{"formula": "HCOOH* → COOH* + H* on acac-precovered Ru(10-15) (1.8 acac/nm²)", "case": "1.69 nm² cell, acac: acetylacetonate", "xc": "optB88-vdW//rev-vdW-DF2", "remark": "the same calculation in rev-vdW-DF2 missed its lab check on clean surfaces' barriers; any barrier to entering the layer is left out; the saddle is mainly another motion than the bond's breaking", "transition-state energy referenced to the vapor-phase reactant [eV]": -1.26}
{"formula": "bond-breaking step HCOOH* → HCOO* + H* on fluorine-precovered molybdenum (321), 10.8 F nm⁻²", "case": "surface cell area 1.11 nm²", "xc": "r2SCAN+rVV10//rev-vdW-DF2", "remark": "the same calculation in rev-vdW-DF2 missed its lab check on clean surfaces' barriers; any barrier to entering the layer is left out", "transition-state energy referenced to the vapor-phase reactant [eV]": -0.09}
{"formula": "H2O2(ad) → OOH(ad) + H(ad) on Cp/Ir(111) (Cp precoverage 1.9 × 10¹⁴ cm⁻²)", "case": "surface cell area 1.61 nm²", "xc": "RPBE//rev-vdW-DF2", "remark": "the layer has a lower arrangement that the search missed; any barrier to entering the layer is left out", "transition-state energy referenced to the vapor-phase reactant [eV]": 0.47}